## CuLi$_{2}$Sn [Fm-3m, no. 225]
LDA results
lowest optical phonon at the zone centre (negative if imaginary): 79.23 cm⁻¹

## GeSi3 [R3m], at 3 GPa
LDA results
lowest optical phonon at the zone centre (negative if imaginary): 89.74 cm⁻¹

## CuPt-ordered In2PAs [R3m]
GFN1-xTB (tight binding) results
lowest optical phonon at the zone centre (negative if imaginary): 28.83 cm⁻¹

## rock-salt sodium iodide, -4.5% uniaxial strain parallel to [111]
PBE results
lowest optical phonon at the zone centre (negative if imaginary): 102.6 cm⁻¹

## ordered Ge$_{0.625}$Si$_{0.375}$ [P3m1, no. 156], +3.6% uniaxial deformation along [1-100], cell otherwise fixed
Tersoff (force field) results
lowest optical phonon at the zone centre (negative if imaginary): 71.13 cm⁻¹

## SSi$_{3}$O$_{8}$ [C2, no. 5]
MACE-MPA-0 (machine-learned potential) results
lowest optical phonon at the zone centre (negative if imaginary): -108.2 cm⁻¹

## wurtzite aluminum arsenide [P6$_{3}$mc, no. 186], same cell size and shape as GaAs
PBE+D3 results
lowest optical phonon at the zone centre (negative if imaginary): 70.30 cm⁻¹

## ordered Nb$_{0.25}$Ta$_{0.75}$O$_{2}$ [C2/m, no. 12]
MACE-MPA-0 (machine-learned potential) results
lowest optical phonon at the zone centre (negative if imaginary): -141.4 cm⁻¹

## AgCu$_{2}$In [Pm, no. 6]
SevenNet-l3i5 (machine-learned potential) results
lowest optical phonon at the zone centre (negative if imaginary): 61.14 cm⁻¹

## rhombohedral germanium monoselenide
PET-MAD-S 1.6 (machine-learned potential) results
remark: doubtful: it relaxed to a cell whose proportions differ from the given one's by over 8%
lowest optical phonon at the zone centre (negative if imaginary): 127.7 cm⁻¹

## antiperovskite Ca$_{3}$PbO [Pm-3m, no. 221]
PET-OMAD-S (machine-learned potential) results
lowest optical phonon at the zone centre (negative if imaginary): 103.6 cm⁻¹

## In$_{3}$Ga$_{2}$AlP$_{6}$ [Cm, no. 8]
PET-MAD-S 1.6+D3(BJ) (machine-learned potential) results
lowest optical phonon at the zone centre (negative if imaginary): 60.93 cm⁻¹

## Li$_{2}$CdSiSe$_{4}$ [I-4, no. 82]
PBE results
lowest optical phonon at the zone centre (negative if imaginary): 56.73 cm⁻¹
mean electronic relative permittivity: 5.452

## ordered GaAs$_{0.75}$Sb$_{0.25}$ [Amm2, no. 38], same cell size and shape as Ga$_{4}$P$_{3}$Sb
SevenNet-l3i5 (machine-learned potential) results
lowest optical phonon at the zone centre (negative if imaginary): 42.67 cm⁻¹

## SrCuNiAs$_{2}$ [I-4m2, no. 119]
SevenNet-0 (machine-learned potential) results
lowest optical phonon at the zone centre (negative if imaginary): -43.71 cm⁻¹

## YAlN$_{2}$ [P-6m2, no. 187]
r2SCAN results
lowest optical phonon at the zone centre (negative if imaginary): -369.5 cm⁻¹

## AlIn [P4/mmm]
PET-OMat-S (machine-learned potential) results
remark: doubtful: it relaxed to a cell whose proportions differ from the given one's by over 8%
lowest optical phonon at the zone centre (negative if imaginary): 82.71 cm⁻¹

## Sb$_{2}$STe$_{2}$ [R3m, no. 160], at a pressure of 6 GPa
PBEsol+D3(BJ) results
lowest optical phonon at the zone centre (negative if imaginary): 67.75 cm⁻¹

## trigonal tellurium [P3$_{2}$21, no. 154]
r2SCAN+rVV10 results
lowest optical phonon at the zone centre (negative if imaginary): 88.10 cm⁻¹

## 2H-tungsten telluride
r2SCAN+rVV10 results
lowest optical phonon at the zone centre (negative if imaginary): 21.69 cm⁻¹

## AsSbO$_{4}$ [Pnna, no. 52]
PBE results
lowest optical phonon at the zone centre (negative if imaginary): -78.53 cm⁻¹

## CuAu-ordered Ga2AsSb [P-4m2]
RPBE+D3 results
lowest optical phonon at the zone centre (negative if imaginary): 58.42 cm⁻¹

## GeZr$_{2}$O$_{6}$ [C222, no. 21]
MACE-MPA-0 (machine-learned potential) results
lowest optical phonon at the zone centre (negative if imaginary): -37.70 cm⁻¹

## Zn$_{2}$CdO$_{3}$ [Cmc2$_{1}$, no. 36]
PET-OMat-S+D3(BJ) (machine-learned potential) results
lowest optical phonon at the zone centre (negative if imaginary): 71.54 cm⁻¹

## GaB$_{3}$N$_{2}$P$_{2}$ [Imm2, no. 44]
GFN1-xTB (tight binding) results
lowest optical phonon at the zone centre (negative if imaginary): -66.64 cm⁻¹

## ordered In$_{0.5}$Ga$_{0.5}$P$_{0.5}$As$_{0.5}$ [R3m, no. 160], +1.5% uniaxial deformation along [0001], cell otherwise fixed
PET-OMat-S (machine-learned potential) results
lowest optical phonon at the zone centre (negative if imaginary): 56.81 cm⁻¹

## Na$_{4}$Mg$_{2}$CS$_{2}$ [P4/mmm, no. 123]
PBE results
lowest optical phonon at the zone centre (negative if imaginary): 81.35 cm⁻¹

## hexagonal close-packed aluminum
SCAN results
lowest optical phonon at the zone centre (negative if imaginary): 134.1 cm⁻¹

## ceria (CeO2) [Fm-3m], +2% uniaxial strain along [110], other dimensions held
PET-OMat-S (machine-learned potential) results
lowest optical phonon at the zone centre (negative if imaginary): 240.1 cm⁻¹

## ordered Hg$_{0.5}$Zn$_{0.5}$In$_{2}$O$_{4}$ [F-43m, no. 216]
SevenNet-0 (machine-learned potential) results
lowest optical phonon at the zone centre (negative if imaginary): 66.33 cm⁻¹

## Li$_{2}$PdO$_{2}$ [Immm, no. 71], ε$_{biax}$ = +3% in the (100) plane, all other strains zero
PET-OMat-S (machine-learned potential) results
lowest optical phonon at the zone centre (negative if imaginary): 198.4 cm⁻¹

## C15 CaPd$_{2}$ [Fd-3m, no. 227]
PBE results
lowest optical phonon at the zone centre (negative if imaginary): 64.38 cm⁻¹